Computed values

compound & case & functional & remark & result \\
\hline
the reaction CH3NCHCCH2* → CH2CCHNCH2* + H* on Al/Cu-terminated θ-CuAl2(101) & - & harmonic transition-state theory on RPBE//rev-vdW-DF2 & - & base-10 logarithm of the forward reaction rate constant in s⁻¹ at 200 °C -1.2; base-10 logarithm of the forward reaction rate constant in s⁻¹ at 300 °C 1.2; base-10 logarithm of the forward reaction rate constant in s⁻¹ at 400 °C 2.9; log10 of the backward rate constant in site⁻¹ s⁻¹ at 300 °C and unit coverages 8.4 \\
transition state of the gas-phase reaction MoH2Cp2 + Si(OH)3(Si(OH)3) → MoH(Si(OH)3)Cp2 + SiH(OH)3 & singlet path; second reactant: a molecular model of an oxygen vacancy, which is an Si-Si bond; surface modeled: silica & ωB97X-D3(BJ) & - & abs(ν_imag) 110 cm-1; Mo–Si bond length (additional bond between the reactants) 2.58 angstrom; Mayer bond index of the additional Mo–Si bond joining the two reactants 0.70; overall charge on the first reactant's atoms by Hirshfeld (stockholder) partitioning 0.29 e \\
InP & Se incorporated on the P sublattice neighboring a vacancy on the In sublattice (Se_{P}–V_{In}), charge -1, spin 1/2, about Cs symmetry, nucleus: Se with 3 In at 2.64 to 2.66 Å, part of the defect, 4.17 Å from the atom with the most spin & r2SCAN on HSE06 geometries & the isotropic part lacks core polarization; in a test radical the isotropic part was over 25% off the all-electron value & Fermi contact hyperfine parameter a of ⁷⁷Se 2.08 MHz; axial part b of the ⁷⁷Se hyperfine interaction (A∥ = a_iso + 2b) 1.69 MHz \\
non-crystalline In-Zn oxide of metal composition In:Zn = 2:1 & O atom (bonded to 3 In and 1 Zn; 3.04 Å from the defect) at interstitial H (charge -1; as H on metal; nearest metals Zn at 1.7 Å, In at 2.0 Å, Zn at 2.5 Å, In at 3.1 Å and In at 3.3 Å) & LAK on r2SCAN geometries & such values missed their lab check; a learned potential made the glass; usually not the lowest form at this charge; includes a lasting rearrangement of the glass & oxygen-17 quadrupolar coupling C_Q 1.56 MHz \\
Rh(C2H4)2(acac) on Rh(111) with 15.9 Zn atoms nm⁻² preadsorbed & 1.57 nm² cell, acac: acetylacetonate & RPBE//rev-vdW-DF2 & the same calculation in rev-vdW-DF2 missed its lab check on clean surfaces & chemisorption or physisorption energy (negative if bound) 0.46 eV \\
non-crystalline In-Ga oxide of metal composition In:Ga = 1:5 & Ga atom (bonded to 4 O; 3.68 Å from the defect) at interstitial H (charge -1; as H on metal; nearest metals Ga at 1.6 Å, Ga at 2.9 Å, In at 3.4 Å, In at 3.4 Å and Ga at 3.5 Å) & r²SCAN & such values missed their lab check; a learned potential made the glass; usually not the lowest form at this charge & nuclear quadrupole coupling constant C_Q of ⁷¹Ga 12.5 MHz; ηQ 0.58 \\
atomic S on the W(100) surface & 1.2 S atoms/nm², most stable site & r2SCAN+rVV10 on rescaled rev-vdW-DF2 geometries & the same calculation in rev-vdW-DF2 missed its lab check on pure metals & ΔE_S = E(S*) − E(*) − [E(H2S, gas) − E(H2, gas)] -3.19 eV \\
pre-reaction complex of the gas-phase protolysis Al(CH3O)Cl2 + CH3OH → Al(CH3O)2Cl + HCl & singlet & ωB97X-D3(BJ) & - & Al-Cl bond length (bond that breaks during the reaction) 2.12 angstrom; Mayer bond order (MBO) of the Al–Cl bond cleaved during the reaction 1.11; H-O bond length (bond that breaks during the reaction) 0.97 angstrom; Mayer bond order (MBO) of the H–O bond cleaved during the reaction 0.93; r_Al–O (bond formed during the reaction) 1.91 angstrom; bond order (Mayer) of the Al–O bond formed on going from reactants to products 0.57 \\